DFT results

amorphous InGaZnO₄ with a low mass density of 5.53 g cm⁻³, Ga atom (bonded to 4 O; 3.91 Å from the defect) at an O vacancy holding one H (charge +1; as H on metal; the missing O was bonded to 2 In, 1 Ga and 1 Zn; nearest metals Ga at 1.8 Å, In at 2.2 Å, In at 2.6 Å, Zn at 3.6 Å and Zn at 3.7 Å) | DFT-r2SCAN (remark: not checked against measurements; a learned potential made the glass; includes a lasting rearrangement of the glass; without the cell's charged background, about 0.2 eV higher per unit of positive charge; with the core hole its sign may differ) | initial-state Ga 1s binding-energy shift (relative to its element's mean in the defect-free film): -0.29 eV | initial-state Ga 1s binding-energy shift (relative to the same atom without the defect): -0.44 eV